Simulation summary

Crystal	Space group	Case	Method	Remark	Result
Sc3GeN2	P63/mmc	interstitial Cu	DFT (r2SCAN)	-	single-atom copper binding energy in the host -0.89 eV; volume occupied by a single inserted Cu atom 9.9 Å^3; M_tot(host cell + one Cu atom) − M_tot(host cell) 0.00 μ_B
Fe9Co7	Pm-3m	interstitial Cu	DFT (r2SCAN)	with the framework broken	single-atom copper binding energy in the host -6.17 eV
V2TaC2	#166	Cu interstitial defect (Cu_i)	DFT (r2SCAN)	with one C atom pushed out of its site, with the framework broken	single-atom copper binding energy in the host -2.79 eV
Ti5NbC4	C2/m	interstitial Cu	DFT (r2SCAN)	-	single-atom copper binding energy in the host -2.21 eV; volume occupied by a single inserted Cu atom 13.1 Å^3; M_tot(host cell + one Cu atom) − M_tot(host cell) -2.44 μ_B
Ti3Sr4O10	#139	Cu interstitial defect (Cu_i)	DFT (r2SCAN)	may include the filling of a band	single-atom copper binding energy in the host -3.64 eV
Cr5N6	P63/mcm	interstitial Cu	DFT (r2SCAN)	may include the filling of a band	single-atom copper binding energy in the host -1.38 eV
ZrGd2O5	#63	Cu interstitial defect (Cu_i)	DFT (r2SCAN)	-	single-atom copper binding energy in the host -2.76 eV; volume occupied by a single inserted Cu atom 1.9 Å^3; M_tot(host cell + one Cu atom) − M_tot(host cell) 1 μ_B
Nb2Ba4O9	#176	Cu interstitial defect (Cu_i)	DFT (r2SCAN)	-	single-atom copper binding energy in the host -3.05 eV; volume occupied by a single inserted Cu atom 8.9 Å^3; M_tot(host cell + one Cu atom) − M_tot(host cell) 1 μ_B